{"formula": "CoTi6S2", "sg": "P-62m", "xc": "r2SCAN", "density of states within about 0.2 eV of the Fermi energy [states/eV per atom]": 0.589, "arithmetic mean of the Voigt and Reuss shear moduli [GPa]": 90.72, "Hill-averaged Young's modulus [GPa]": 228.3, "elastic constant C11 [GPa]": 276.9, "elastic constant C12 [GPa]": 103.0, "elastic constant C13 [GPa]": 99.91}
{"formula": "Mn4C", "sg": "Pm-3m", "case": "P_C, 1 in 7", "xc": "r2SCAN", "lattice parameter a [Å]": 4.066, "mean distance between the dopant and its 6 nearest neighbours [Å]": 2.257, "change in cell volume per atom [%]": 10.22}
{"formula": "Ru2CsAs2 (101) surface", "sg": "I4/mmm", "case": "11.6 Å film", "xc": "r2SCAN", "WF [eV]": 3.91}
{"formula": "Rh2Si", "sg": "Pnma", "case": "Ga_Si, 1 in 8", "xc": "HSE06", "density of states within about 0.4 eV of the Fermi energy [states/eV per atom]": 0.469}
{"formula": "Ag", "sg": "Fm-3m", "case": "Pb substituting for Ag, 1 in 27", "xc": "r2SCAN+SOC", "remark": "doubtful", "density of states within about 0.4 eV of the Fermi energy [states/eV per atom]": 0.265}
{"formula": "MnFe3PtPd", "sg": "Pmm2", "case": "(110) surface, 8.5 Å film", "xc": "vdW-DF", "remark": "doubtful: it includes the strain energy of another functional's geometry", "surface energy [J m-2]": 1.74}
{"formula": "Zn2BeMgO4", "sg": "I-42m", "case": "Al_Mg, 1 in 4", "xc": "HSE06", "computed largest Eg near the Fermi energy [eV]": 3.533, "computed E_LUMO − E_HOMO [eV]": 0.000}
{"formula": "Sc4Rb3CsS8", "sg": "R3m", "xc": "MACE-MPA-0 (machine-learned potential)", "θD from elastic constants [K]": 308.2}
{"formula": "Bi2Sb2Te3", "sg": "R-3m", "case": "(11-20) surface, 4.4 Å film", "xc": "LDA", "remark": "doubtful", "WF [eV]": 4.46}
{"formula": "TiVN", "sg": "P21/c", "xc": "SevenNet-l3i5 (machine-learned potential)", "cell volume per atom [A^3/atom]": 11.4}
{"formula": "Re4Hf9O3", "sg": "P6_3/mmc", "case": "Re_i (q = 0), 32-atom cell", "xc": "r2SCAN", "maximum host-atom displacement [Å]": 0.103}
{"formula": "Sn3Ge4", "sg": "Cm", "xc": "PBE0", "computed largest Eg near the Fermi energy [eV]": 0.424, "computed E_LUMO − E_HOMO [eV]": 0.424}